DFT results

With RPBE ΔSCF on r²SCAN+rVV10 geometries, we obtain for a Br atom (bonded to Ir of the surface) of adsorbed atomic Br on (2×2) phase of fcc-site O on Ir(111) at 1/4 ML coverage (areal coverage of 0.98 per square nanometer) a BE(Br 3d5/2) relative to the Fermi edge with single-line experimental calibration of 67.52 eV.
With PBEsol ΔSCF on r²SCAN+rVV10 geometries, we obtain for a Br atom (bonded to Ti of the surface; one of 2 alike) of reacted Br2 (split into 2 × Br (on Ti)) on clean TiN(100) slab (areal coverage of 0.86 per square nanometer) (remark: its lab check passed, but had no case like this; other products may be lower) a BE(Br 3d5/2) relative to the Fermi edge with single-line experimental calibration of 68.33 eV.
With HSE06 ΔSCF on r²SCAN+rVV10 geometries, we obtain for a Br atom (in Br3Si; bonded to Si; one of 3 alike) of reacted SiBr4 (split into Br3Si (on O) and Br (on Hf)) on amorphous HfO2 with 6.7 OH per nm² (coverage 0.84 per nm²) (remark: its lab check passed, but had no case like this; one small patch, and a learned potential made the glass; other products may be lower) a Br 3d5/2 core ionization energy (relative to the vacuum level of the surface with no adsorbate, calibrated using one experimental peak) of 74.53 eV.
Calculations on a Br atom (in Br3Ti; bonded to Ti, and to Ni of the surface; one of 2 alike) of reacted TiBr4 (split into Br3Ti (on Ni and Si) and Br (on Si)) on bare Pnma-NiSi(010) (shortest cell edge along b) (areal coverage of 0.89 per square nanometer) with PBEsol ΔSCF on r²SCAN+rVV10 geometries (remark: its lab check passed, but had no case like this; the thin slab distorts; the surface is metastable, as it has a lower form; other products may be lower) yield a BE(Br 3d5/2) relative to the Fermi edge with single-line experimental calibration of 69.02 eV.
With PBEsol ΔSCF on r²SCAN+rVV10 geometries, we obtain for a Br atom (bonded to In; accepting an H bond from O; one of 3 alike) of intact adsorbed InBr3 on SiO₂(101) (α-cristobalite, single SiOH: 4.9 nm⁻²) (areal coverage of 0.61 per square nanometer) (remark: its lab check passed, but had no case like this) a Br 3d5/2 core ionization energy (relative to the vacuum level of the surface with no adsorbate, calibrated using one experimental peak) of 75.14 eV.
With HSE06 ΔSCF on r²SCAN+rVV10 geometries, we obtain for a Br atom (bonded to Si of the surface) of reacted HBr (split into Br (on Si) and H (on Si)) on clean Si(111)-(2×2) adatom–rest-atom surface (areal coverage of 0.65 per square nanometer) (remark: its lab check passed, but had no case like this; the real surface's full reconstruction is left out; other products may be lower) a Br 3d5/2 core ionization energy (relative to the vacuum level of the surface with no adsorbate, calibrated using one experimental peak) of 73.84 eV.